AlLuZnSe4 (space group I-4) | HSE06+BSE | reflectance R at λ = 589 nm: 20.31 % | refractive index n (λ = 589 nm): 2.641
Sn6AgNi2 (space group C2/m), biaxial ε_∥ = +1.5%, (001) plane | PBEsol | volume: 21.2 A^3/atom
InMn2Rh3 (space group P4/mmm), +1.6% uniaxial strain along [001] | PBEsol | average transverse strain: -0.590 %
Al4Ni3Ag (space group P4/mmm) | SevenNet-0 (machine-learned potential) | formation energy per atom: -0.50 eV/atom
ZrMoSi2C4 (space group P3m1), P3m1 order with 20% unlike pairs | mBEEF (remark: doubtful: it includes the strain energy of another functional's geometry) | total energy minus that of the P3m1 configuration in which 40% of pairs are unlike: -85.24 meV per atom
Ni3Ge4 (space group R-3m) | MACE-MPA-0 (machine-learned potential) | volume: 14.9 A^3/atom
RhSBr (space group P3m1) | r2SCAN+rVV10 | volume: 20.6 A^3/atom
Cu2BiSbS2Cl4 (space group Amm2) | rSCAN | theoretical band gap: 0.59 eV